MgO [Fm-3m], temperature: 400, grain: 20
functional: Boltzmann equation in r2SCAN
average lattice thermal conductivity at 400 K from the Boltzmann transport equation with r2SCAN: 41.32 W m-1 K-1
lowest principal lattice thermal conductivity at 400 K from the phonon Boltzmann equation with r2SCAN force constants: 41.32 W m-1 K-1
κL,max/κL,min at 400 K (r2SCAN, BTE): 1.00
mean phonon Γ/ω at 400 K (r2SCAN BTE): 1.11 %
proportion of κL due to wave-like phonon tunnelling at 400 K (Boltzmann equation, r2SCAN): 0.68 %
isotropically averaged lattice contribution to the thermal conductivity at 400 K for a crystallite size of 20 nm (Boltzmann equation, r2SCAN functional): 17.39 W m-1 K-1